DFT results

An O atom (bonded to 3 In and 1 Zn; 3.12 Å from the defect) at an O vacancy (charge +2; the missing O was bonded to 3 In and 1 Zn; nearest metals In at 2.4 Å, In at 2.4 Å, In at 2.4 Å, Zn at 2.9 Å and In at 3.2 Å) in amorphous 3:1:2 indium-gallium-zinc oxide was studied in DFT-r2SCAN (remark: such values missed their lab check; a learned potential made the glass), where its C_Q(¹⁷O) equals 1.72 MHz and its asymmetry parameter of the nuclear quadrupole interaction equals 0.06.